Simulation summary

[PBEsol] ordered In₀.₅Al₀.₅P₀.₅As₀.₅ [Pmm2, no. 25], applied [100]–[001] shear of +3%: hole mass (harmonic mean over directions) = 0.185 m_e, energy relative to the unstrained cell = 3.094 meV/atom, shear stress = 1.379 GPa
[GLLB-SC] ordered Mg₀.₅Hg₁.₅SnSe₄ [C2, no. 5] (remark: doubtful): hole mass (harmonic mean over directions) = 0.268 m_e
[LDA] Cs₃MnBr₅ [I4/mcm, no. 140] (remark: doubtful): hole mass (harmonic mean over directions) = 1.520 m_e
[r2SCAN] PbSi7C8 [P3m1]: hole mass (harmonic mean over directions) = 0.640 m_e